a single CO$_{2}$ molecule on freestanding single-layer h-BN with a 13-atom pore of the three rings around one B, its 9 edge atoms each terminated by one H was studied in rev-vdW-DF2 on r2SCAN+rVV10 geometries (remark: r2SCAN+rVV10 missed its lab check on the few such cases measured; partly strain, at r2SCAN+rVV10's lattice constant), where its activation barrier E$_{a}$ for the physisorbed species to penetrate the sheet equals 0.070 eV.
Within rev-vdW-DF2 on r2SCAN+rVV10 geometries, one H2O molecule on free-standing graphene with a four-atom hole (one C and its three neighbours) (remark: r2SCAN+rVV10 missed its lab check on the few such cases measured; assumes that the spin changes freely; partly strain, at r2SCAN+rVV10's lattice constant) is found to have an activation barrier E$_{a}$ for the physisorbed species to penetrate the sheet of 3.23 eV.